DFT results

short-circuited W(110)/Hf0.5Zr0.5O2(001)/W(110) capacitor with a polar Pca2_1 film, 8 cation monolayers, ordered alloy, bcc W epitaxially strained to the film, abrupt interfaces, single domain, cubic fluorite reference for P, modified top interface (outermost cations all Al, 1/2 O vacancies per outermost cation), P directed from the film into the top electrode / TASK on r2SCAN+rVV10 geometries (remark: the same calculation in HSE06 missed its lab check) / electron injection barrier at the electrode from which the polarization points away 1.92 eV / E_C − E_F at the interface that the polarisation points towards 1.74 eV / depth of the valence-band maximum below the electrode Fermi level (P away from the interface) 3.43 eV / hole barrier height for polarization directed toward the interface 3.61 eV